DFT results

Within LDA, ordered Ta₅Mo₀.₅W₀.₅ in No. 12 (remark: doubtful: it includes the strain energy of another functional's geometry) is found to have an enthalpy of mixing ΔH_mix from the P2/m end members Ta₅Mo and Ta₅W of -0.086 meV atom⁻¹.